Mg<sub>6</sub>SiGe<sub>2</sub> (space group Immm) by PBEsol → V/N 21 A^3/atom
ordered MoAs<sub>0.5</sub>P<sub>0.5</sub> (100) (space group Pmn2<sub>1</sub>), d<sub>slab</sub> = 9.8 Å by r2SCAN (remark: doubtful: it includes the strain energy of another functional's geometry) → γ<sub>surf</sub> 1.8 J m-2
α-Ga2O3 (space group R-3c) by PBEsol → heat of formation -1.9 eV/atom; vs experiment: Ga2O3 (monoclinic, C2/m): formation enthalpy = -1089.1 kJ/mol (298 K)
ZrPtS2Se2 (space group Pm) by rev-vdW-DF2 → harmonic mean of the directional hole effective masses 0.714 mₑ, G<sub>VRH</sub> 21.69 GPa, modulus of elasticity (Hill average) 54.49 GPa, Poisson's ratio (Hill) 0.256
Ga<sub>2</sub>NAs, (11-20)-oriented film, thickness: approx. 7 Å, indexing: ordered cell, substitution: P for outermost As by rev-vdW-DF2 → theoretical lowest direct band-gap energy E<sub>dir</sub> 0.636 eV
CaBe<sub>2</sub>As<sub>2</sub> (space group P-3m1) by LDA → theoretical lowest direct band-gap energy E<sub>dir</sub> 1.282 eV
CsSbO2 (space group C2/c), (001) surface, 7.1 Å film by LDA (remark: doubtful: it includes the strain energy of another functional's geometry) → γ<sub>surf</sub> 0.4 J m-2
InGaMgO<sub>4</sub> (11-20) (space group R3m), d<sub>slab</sub> = 6.7 Å by PBEsol → IP 6.1 eV
ordered AgAl<sub>0.5</sub>Ga<sub>0.5</sub>Te<sub>2</sub> (space group I-4), substitutional silicon impurity at the aluminum site, on 1 of 4 sublattice sites by PBE → unit-cell edge length a 6.449 Å, cell length c 12.21 Å, average of the 4 shortest interatomic distances from the doping site 2.619 Å, relative change in volume per atom 0.522 %
ordered BiSbSe<sub>0.5</sub>Te<sub>2.5</sub> (space group C2/m), freestanding sheet, thickness 1 layer by r2SCAN+D3(BJ) → EA 4.4 eV
NbW (010) (space group Cmme), d<sub>slab</sub> = 6.9 Å by WC → work function φ 4.8 eV
Y<sub>3</sub>NbO<sub>7</sub> (space group Cmcm) by MACE-MPA-0 (machine-learned potential) → V/N 14 A^3/atom